First-principles data

r²SCAN molecular dynamics run on initially bare Si(100), with buckled dimers (p(2×2)), then modified (added F: 3.4 per nm²), recoil ejection of F from the surface, kick along the outward normal to the F atom, which has 1 F-Si bond to the surface and is outermost, 1.18 nm² cell at 0 K, one trajectory after a recoil of 6.846 eV finished: kinetic energy of the F along the normal (at 6.76 fs) = 5.20 eV, kinetic energy of the F along the normal (at 14.9 fs) = 3.29 eV, kinetic energy of the F along the normal (at 25.24 fs) = 1.94 eV, kinetic energy of the F along the normal (at 36.06 fs) = 1.30 eV, kinetic energy of the F along the normal (at 51.62 fs) = 0.94 eV